compound; system; functional; remark; result
low-density amorphous structure of InGaZnO4 at 4.75 grams per cubic centimetre; "In atom (neighbours O at 2.05, 2.09, 2.10 and 2.16 Å; H at 2.25 Å; nearest metal Ga at 3.23 Å; 2.25 Å from the defect) at an O vacancy holding one H (charge 0; as H on metal; the missing O was bonded to 2 In and 1 Ga; nearest metals Ga at 1.6 Å, In at 2.3 Å, In at 3.2 Å, Ga at 3.3 Å and In at 3.6 Å)"; HSE06 on r2SCAN geometries; "a learned potential made the glass; this form is never the stable one in HSE06"; "spin-up minus spin-down s-electron count in the atomic PAW sphere 0.011 electrons; p-projected spin density integrated over the atomic PAW sphere 0.006 electrons; d component of the site-projected spin magnetisation (PAW sphere) 0.001 electrons"
amorphous Ga-Zn oxide (Ga:Zn = 1:1); "Zn atom (neighbours O at 2.00, 2.13, 2.14 and 2.24 Å; nearest metal Zn at 2.81 Å; 1.55 Å from the defect) with the most spin in its sphere at an O vacancy (charge +1; the missing O was bonded to 1 Ga and 3 Zn; nearest metals Zn at 1.6 Å, Zn at 1.7 Å, Zn at 2.4 Å, Ga at 3.1 Å and Ga at 3.3 Å)"; DFT-r2SCAN; "a learned potential made the glass; this form is never the stable one in HSE06"; "spin-up minus spin-down s-electron count in the atomic PAW sphere 0.073 electrons; p-projected spin density integrated over the atomic PAW sphere 0.054 electrons; d component of the site-projected spin magnetisation (PAW sphere) 0.006 electrons"
non-crystalline In–Ga–Zn oxide with [In]:[Ga]:[Zn] = 1:1:2; "Zn atom (neighbours O at 1.84, 1.85 and 2.01 Å; nearest metal In at 2.95 Å; 2.48 Å from the defect) at an O vacancy (charge +1; the missing O was bonded to 1 In, 1 Ga and 2 Zn; nearest metals In at 1.6 Å, Zn at 2.3 Å, Zn at 2.5 Å, Ga at 2.7 Å and Zn at 3.5 Å)"; DFT-r2SCAN; "a learned potential made the glass; this form is never the stable one in HSE06"; "spin-up minus spin-down s-electron count in the atomic PAW sphere -0.005 electrons; p-projected spin density integrated over the atomic PAW sphere 0.010 electrons; d component of the site-projected spin magnetisation (PAW sphere) 0.027 electrons"
amorphous form of Ga2O3; "H atom (nearest O at 0.988 and 2.83 Å; its O has Ga at 1.93 Å (which has 4 O), Ga at 1.94 Å (4 O)) at an O vacancy holding two H (charge +1; as one H on metal and a hydroxyl; the missing O was bonded to 3 Ga; nearest metals Ga at 1.9 Å, Ga at 1.9 Å, Ga at 2.5 Å, Ga at 3.3 Å and Ga at 3.5 Å)"; DFT-r2SCAN; "a learned potential made the glass; this form is never the stable one in HSE06"; spin-up minus spin-down s-electron count in the atomic PAW sphere 0.000 electrons
non-crystalline In–Ga–Zn oxide with [In]:[Ga]:[Zn] = 1:3:6; "Zn atom (neighbours O at 1.91, 1.98, 2.00 and 2.09 Å; nearest metal Ga at 2.76 Å; 3.48 Å from the defect) at interstitial H (charge 0; as H on metal; nearest metals Zn at 1.8 Å, Zn at 1.8 Å, Ga at 2.4 Å, Ga at 2.7 Å and Zn at 3.0 Å)"; HSE06 on r2SCAN geometries; "a learned potential made the glass; the structure isn't a minimum in HSE06; this form is never the stable one in HSE06"; "spin-up minus spin-down s-electron count in the atomic PAW sphere -0.001 electrons; p-projected spin density integrated over the atomic PAW sphere 0.000 electrons; d component of the site-projected spin magnetisation (PAW sphere) 0.002 electrons"
non-crystalline In–Ga–Zn oxide with [In]:[Ga]:[Zn] = 5:1:6; "Zn atom (neighbours O at 1.90, 2.01, 2.02 and 2.05 Å; H at 1.71 Å; nearest metal Zn at 2.88 Å; 1.71 Å from the defect) at an O vacancy holding two H (charge +1; as two H on metals; the missing O was bonded to 2 In and 1 Ga; nearest metals Ga at 1.7 Å, In at 2.1 Å, Zn at 3.1 Å, In at 3.3 Å and Zn at 3.3 Å)"; LAK on r2SCAN geometries; "a learned potential made the glass; the structure isn't a minimum in HSE06; this form is never the stable one in HSE06"; "spin-up minus spin-down s-electron count in the atomic PAW sphere -0.016 electrons; p-projected spin density integrated over the atomic PAW sphere 0.002 electrons; d component of the site-projected spin magnetisation (PAW sphere) 0.102 electrons"
a-Ga-Zn-O (cation ratio Ga:Zn = 1:5); "Zn atom (neighbours O at 1.92, 1.97, 2.00 and 2.00 Å; nearest metal Ga at 3.08 Å; 4.64 Å from the defect) at an O vacancy (charge +1; the missing O was bonded to 1 Ga and 2 Zn; nearest metals Ga at 1.8 Å, Zn at 1.9 Å, Zn at 2.6 Å, Zn at 2.8 Å and Zn at 2.9 Å)"; LAK on r2SCAN geometries; "a learned potential made the glass; this form is never the stable one in HSE06"; "spin-up minus spin-down s-electron count in the atomic PAW sphere 0.003 electrons; p-projected spin density integrated over the atomic PAW sphere 0.003 electrons; d component of the site-projected spin magnetisation (PAW sphere) 0.001 electrons"
a-In-Zn-O (cation ratio In:Zn = 1:5); "H atom (neighbours Zn at 1.81 Å (which has 4 O), In at 2.05 Å (5 O); nearest O at 2.29 and 2.46 Å) with the most spin in its sphere at interstitial H (charge 0; as H on metal; nearest metals Zn at 1.8 Å, In at 2.0 Å, Zn at 2.8 Å, Zn at 2.9 Å and Zn at 3.0 Å)"; HSE06 on r2SCAN geometries; "a learned potential made the glass; the structure isn't a minimum in HSE06; this form is never the stable one in HSE06"; spin-up minus spin-down s-electron count in the atomic PAW sphere 0.250 electrons
amorphous In-Zn oxide (In:Zn = 1:3); "In atom (neighbours O at 2.06, 2.08, 2.10, 2.19 and 2.27 Å; nearest metal Zn at 3.07 Å; 4.53 Å from the defect) at interstitial H (charge 0; as H on metal; nearest metals Zn at 1.7 Å, Zn at 2.1 Å, Zn at 2.8 Å, Zn at 3.0 Å and Zn at 3.1 Å)"; LAK on r2SCAN geometries; "a learned potential made the glass; the structure isn't a minimum in HSE06; this form is never the stable one in HSE06"; "spin-up minus spin-down s-electron count in the atomic PAW sphere -0.001 electrons; p-projected spin density integrated over the atomic PAW sphere 0.000 electrons; d component of the site-projected spin magnetisation (PAW sphere) 0.001 electrons"
amorphous In-Ga-Zn oxide (In:Ga:Zn = 1:3:2); "Zn atom (neighbours O at 1.91, 1.93, 1.99 and 2.00 Å; nearest metal Zn at 2.74 Å; 4.83 Å from the defect) at an O vacancy (charge +1; the missing O was bonded to 2 Ga and 1 Zn; nearest metals Ga at 1.6 Å, Ga at 1.9 Å, Zn at 2.1 Å, Zn at 3.8 Å and Ga at 3.8 Å)"; LAK on r2SCAN geometries; "a learned potential made the glass; this form is never the stable one in HSE06"; "spin-up minus spin-down s-electron count in the atomic PAW sphere 0.003 electrons; p-projected spin density integrated over the atomic PAW sphere 0.002 electrons; d component of the site-projected spin magnetisation (PAW sphere) 0.001 electrons"